compound & symmetry & case & functional & ionization energy [eV] \\
\hline
HgCdTe$_2$ & #156 & (11$\bar{2}$0) slab, 6.9 Å film & GGA-PBEsol & 5.32 \\
InS & #194 & sheet, 3 layers & PBE+D3(BJ) & 5.99 \\